compound, symmetry, functional, result, lab value
Na3LiMo6Se8, P-1, r²SCAN, density 5.87 g/cm³; decomposition energy ΔEd (compound minus competing phases) -7 meV atom⁻¹; cohesive energy (E_coh) 4.14 eV per atom, -
Zn2SiS4, "I-4, #82", r²SCAN, density 3.21 g/cm³; cohesive energy (E_coh) 3.56 eV per atom, -
Hf3AlC2, P-3m1, r²SCAN, density 11.01 g/cm³; decomposition energy ΔEd (compound minus competing phases) 14 meV atom⁻¹; cohesive energy (E_coh) 7.20 eV per atom; N(EF) 0.29 per eV per atom, Hf3AlC2 (P63/mmc): density 10.65 g/cm³ (theoretical density from lattice parameters)
Zr2W2C3, "C2/m, #12", PBE0, density 10.73 g/cm³; decomposition energy ΔEd (compound minus competing phases) 38 meV atom⁻¹, -